Formula; System; Theory; Remark; TS energy relative to separated reactants [eV]; Activation barrier from the adsorbed state [eV]
amorphous SiO2 with 4.1 OH per nm²; "reaction [C2H3O2]* + CoCp2 → C5H5* + [C2H3O2]Co(C5H5) (CoCp2 = bis(cyclopentadienyl)cobalt) at a full inhibitor layer of acetic acid (bound by AcOH + OH* → C2H3O2* + H2O; 3.4 per nm²), 1.45 nm² cell"; optB88-vdW//r2SCAN+rVV10; "not checked against measurements; a higher saddle may lie on the way; from a constrained structure, not a true saddle; one patch of a glass that a learned potential made; the slab has a lower form"; 0.67; 1.47